First-principles data

| Formula | Space group | Case | Functional | Remark | Result |
|---|---|---|---|---|---|
| polar orthorhombic (Pca21) ZrO2 with Ca on 3.12% of the cation sites and compensating vacancies on 1.56% of the O sites | - | (001) film at +3% biaxial strain, one quasi-random Zr31CaO63 cell | LDA | not checked against measurements | cell length a 5.370 Å; lattice constant b 5.171 Å; c 4.954 Å |
| AlN(10-10) fully covered by OH on the top Al sites and H on the top N sites, one per site | - | reaction O-H* + HfCl4 → O-HfCl3* + HCl (first ligand exchange), 0.93 nm² cell | rev-vdW-DF2//r²SCAN+rVV10 | r2SCAN+rVV10 missed its lab check on barriers; a lower path may exist; other bonds change too | ΔE‡_overall, largest rise from any state to a subsequent one, desorption step included 1.17 eV |
| 3C-SiC | F-43m | Sn_C, with the pure elements as reservoirs | r²SCAN with HSE06 band edges | not converged with the cell's size; not checked against measurements | formation energy (E_F = E_g/2) 8.43 eV; q minimizing the formation energy E_f(q) at E_F = E_g/2 above the VBM 1 e |
| fragmentation of gaseous RuBr3⁺ to RuBr2⁺ and a neutral Br atom | - | - | ωB97M-V//ωB97X-D3(BJ) | not checked against measurements; a ground state's spin is unsure | D(0 K) 1.88 eV |